First-principles data

- GaSe, sheet, two layers, turned 180°, Se over Se: LDA calculated minimum direct band gap 1.835 eV
- bismuth sulfide, two-dimensional crystal, untwisted bilayer, S over a subsurface S site of the other layer: PBE+D3(BJ) calculated minimum direct band gap 0.747 eV